Simulation summary

Formula; Space group; Case; Theory; Remark; Result
BaAl₂PbO₆ (barium aluminum lead oxide); R-3, no. 148; -; MACE-MPA-0 (machine-learned potential); -; B0 98 GPa
AgHS; Aem2, no. 39; -; DFT-LDA; without LO-TO splitting; highest-frequency Γ mode without LO–TO splitting 2127 cm-1
Sc2HfN; Immm; -; r²SCAN; without LO-TO splitting; highest-frequency Γ mode without LO–TO splitting 503 cm-1
Cs2SnP2; Ibam; -; MS-PBEl; -; volume 40 Å^3/atom
HfMnAu4; P4/mmm; at 16 GPa; r²SCAN; -; relative volume change -8.260 %
AuGaS₂ (gold gallium sulfide); I-42m, no. 121; -; GGA-PBEsol; -; "directionally averaged hole effective mass (harmonic mean) 0.622 m₀; G_Hill 10.92 GPa; VRH Young's modulus 29.57 GPa; elastic stiffness constant C11 60.09 GPa; elastic stiffness constant C12 49.91 GPa; elastic stiffness constant C13 12.87 GPa"
AlAs₄Ga₅N₂; P3m1, no. 156; -; DFT-LDA; -; density of electronic states g(E) within roughly 0.4 eV on either side of the Fermi level 0.094 states/eV per atom
C₂SiZr; P6₃mc, no. 186; -; PET-OMAD-S+D3(BJ) (machine-learned potential); without LO-TO splitting; highest-frequency Γ mode without LO–TO splitting 833 cm-1
Na₆OSe₂; P-3m1, no. 164; -; SCAN+rVV10; doubtful: the cell isn't fully relaxed; heat of formation -1.3 eV/atom
Li₈PoTe₃; Pm-3m, no. 221; -; HSE; -; computed band gap 2.9 eV
GeP₂Pb; I-42d, no. 122; -; rev-vdW-DF2; -; lowest zone-centre optic mode frequency (negative when imaginary) 49.68 cm-1
Cu₂S₂SeZr; Cm, no. 8; -; GGA-PBEsol; -; heat of formation -0.9 eV/atom
ZrSnO₄ (zirconium tin oxide); I-4m2, no. 119; -; GGA-PBEsol; -; "lowest zone-centre optic mode frequency (negative when imaginary) 137.9 cm-1; lattice thermal conductivity at 300 K, averaged over x, y and z 17.22 W/mK; lattice thermal conductivity perpendicular to the c axis at 300 K 20.81 W/mK; κph ∥ c at 300 K 10.04 W/mK; mean phonon thermal conductivity κph at 300 K, excluding phonon-isotope scattering 17.50 W/mK"
BaPdCuSi (barium palladium copper silicide); R3m, no. 160; -; r2SCAN+SOC; -; "density of electronic states g(E) within roughly 0.2 eV on either side of the Fermi level 0.401 states/eV per atom; average vF 6.414 10⁵ m/s"
Ta2W5; I4/mmm; -; HISS; -; computed band gap 0.0 eV
GdFe₂Si₂ (gadolinium iron silicide); I4/mmm, no. 139; -; PET-OMat-S (machine-learned potential); -; volume 15 Å^3/atom